Simulation summary

Calculations on the etch step (*Si)2(*SiF)Si• + C2F6(g) → (*Si)2(*SiF)SiF + CF3(CF2)(g) (the dangling bond taking F from C2F6) on Si(100)-(2×1) passivated with one F per dimer atom (two per dimer) (1.18 nm^2 surface supercell) with r2SCAN+rVV10 yield a length of the new Si-F bond in the product of 1.60 Å.
Calculations on the etch step (*O)2Si(CH3)2 + HF(g) + HF(g) → (*O)SiF(CH3)2 + *OH + HF(g) (HF breaking the Si-O back bond, with a second HF as the proton's relay) on a-SiO2 surface at a coverage of 4.1 Si-CH3 nm⁻² (fourfold-coordinated Si, initially 1.64/1.65 Å from its O neighbors and 1.84/1.85 Å from its C neighbors, 1.65 Å bond dissociates, 1.45 nm² simulation cell) with r2SCAN+rVV10 (remark: may include the release of crowding strain; one patch of a glass that a learned potential made; one site of one small amorphous model) yield a length of the new Si-F bond in the product of 1.62 Å and a length of the new O-H bond in the product of 0.97 Å.